Compound	Space group	System	Theory	Remark	Specific surface energy [J/m^2]	experiment
PrMgGe	P4/nmm	(001) surface	r2SCAN meta-GGA	-	0.90	-
trigonal ordered Mg1.5Zn0.5Au(10-12)	P-3m1, trigonal	-	r2SCAN meta-GGA	-	0.90	-
tetragonal intermetallic ThZn12(101)	I4/mmm, tetragonal	-	r2SCAN meta-GGA	-	1.04	-
B2 VTc(211)	-	-	r2SCAN meta-GGA	-	3.36	-
cubic Laves phase HfNi2(110)	-	no spin	DFT (PBEsol)	-	2.46	-
Ni5GeSi	P4/mmm	(113) surface, no spin	r2SCAN meta-GGA	-	1.92	-
Fe5Co6Ge	Immm	(001) surface	r2SCAN meta-GGA	-	2.24	-
cubic intermetallic NiGaSn(100)	F-43m, cubic	no spin	r2SCAN+rVV10	-	1.51	-
tetragonal platinum silicide (Pt4Si)	P4/nmm, tetragonal	(111) surface	r2SCAN meta-GGA	-	1.74	-
hexagonal Be(10-11)	P6_3/mmc, hexagonal	-	r2SCAN+rVV10	-	2.12	Be (hcp, P63/mmc): mean surface energy = 1 J/m²
orthorhombic barium erbium copper sulfide (BaErCuS3)	Cmcm, orthorhombic	(130) surface	r2SCAN meta-GGA	-	0.51	-
tetragonal titanium boride (Ti3B2)	P4/mbm, tetragonal	(110) surface	r2SCAN meta-GGA	-	2.73	-
monoclinic CaGe4O9(20-1)	C2, monoclinic	-	r2SCAN meta-GGA	-	1.27	-
hexagonal niobium germanide (Nb3Ge2)	P6_3/mcm, hexagonal	(0001) surface	r2SCAN meta-GGA	-	1.69	-
KSrTa2O6	P4/mmm	(201) surface	DFT (PBEsol)	-	1.20	-
GaTi3N4	Pm-3m	(110) surface	r2SCAN+rVV10	-	1.31	-
trigonal intermetallic Th2Os(0001)	P-3m1, trigonal	-	r2SCAN+rVV10	-	0.65	-
triclinic strontium lanthanum scandium oxide (SrLa17Sc6O36)	P1, triclinic	(-111) surface	r2SCAN meta-GGA	-	0.99	-
cubic titanium zinc oxide (Ti3Zn2O)	P4_132, cubic	(210) surface	r2SCAN meta-GGA	-	2.00	-
monoclinic niobium platinum telluride (Nb2PtTe6)	C2/m, monoclinic	(001) surface	r2SCAN+rVV10	-	0.26	-
Fe3Al2	R-3m	(0001) surface	r2SCAN meta-GGA	-	1.73	-
tetragonal TlBC4N4(123)	I4_1/a, tetragonal	-	r2SCAN meta-GGA	-	0.13	-
cubic lithium indium oxide (LiIn5O8)	F-43m, cubic	(210) surface	r2SCAN+rVV10	-	1.34	-
hexagonal thorium aluminum silicide (Th2Al3Si)	P6/mmm, hexagonal	(20-21) surface	r2SCAN meta-GGA	-	1.16	-
UCoAs2	P4/nmm	(103) surface	r2SCAN meta-GGA	-	1.21	-
Ag2P3	C2/m	(110) surface	r2SCAN meta-GGA	-	0.72	-
monoclinic copper magnesium indium telluride (CuMgInTe3)	Cm, monoclinic	(111) surface	r2SCAN+rVV10	-	0.53	-
tetragonal AgIn2AsS2(001)	I-4m2, tetragonal	-	r2SCAN+rVV10	may be polar	1.10	-
cubic HgPo(111)	Fm-3m, cubic	-	r2SCAN meta-GGA	perhaps lowered by a distortion	0.23	-
ScZnGa2	P4/mmm	(101) surface	DFT-LDA	-	1.63	-
orthorhombic titanium vanadium boride (TiV2B4)	Immm, orthorhombic	(112) surface	r2SCAN meta-GGA	-	3.33	-
orthorhombic yttrium hafnium nitride (Y3HfN4)	Cmmm, orthorhombic	(201) surface	r2SCAN meta-GGA	-	1.22	-